{"compound": "tetragonal calcium iridium nickel phosphide CaIrNiP2 (100) surface", "space_group": "I-4m2, #119", "system": "d_slab = 3.9 Å", "method": "optB88-vdW", "specific surface energy [J m⁻²]": 1.29}
{"compound": "Fe2CoPt3", "space_group": "P4/mmm", "method": "MACE-MPA-0 (machine-learned potential)", "ΔHf [eV atom⁻¹]": -0.18}
{"compound": "cubic Y-Au compound YAu5", "space_group": "F-43m, #216", "system": "neutral Au-site vacancy (6-fold site), 24-atom simulation cell, Y-rich chemical potentials", "method": "r²SCAN", "defect formation enthalpy ΔHf [eV]": -0.46}
{"compound": "rhombohedral Ag-Al compound Ag3Al4 (11-20) surface", "space_group": "R-3m, #166", "system": "d_slab = 4.4 Å", "method": "GGA-PBEsol", "remark": "doubtful: the cells may differ in a second way, such as a distortion that only some of them made, so their differences needn't come from the stated change", "D(E) averaged from about 0.2 eV below to about 0.2 eV above EF [states/eV per atom]": 0.239}
{"compound": "cubic barium lutetium tungsten oxide Ba2LuWO6", "space_group": "Fm-3m, #225", "system": "Y dopant on a Lu site, 1 of 4 replaced", "method": "HSE", "D(E) averaged from about 0.4 eV below to about 0.4 eV above EF [states/eV per atom]": 0.262}
{"compound": "tetragonal Mn-Hg compound Mn2Hg5 (100) surface", "space_group": "P4/mbm, #127", "system": "d_slab = 14.6 Å", "method": "LDA", "E_vac − EF [eV]": 2.90}
{"compound": "tetragonal Ir-Pt-Ga compound Ir3PtGa4 (110) surface", "space_group": "P4/mmm, #123", "system": "d_slab = 8.2 Å", "method": "HISS", "remark": "doubtful: it includes the strain energy of another functional's geometry", "specific surface energy [J m⁻²]": 1.82}
{"compound": "magnesium platinum palladium germanide Mg4PtPdGe2", "system": "(11-20)-cut slab, around 9 angstroms thick, outermost magnesium swapped out for cadmium", "method": "GGA-PBEsol", "mean nearest-neighbour (NN) spacing [Å]": 2.622, "thickness excluding van der Waals radii [Å]": 7.259, "distance from a substituent to the closest unsubstituted atom of the slab [Å]": 2.815}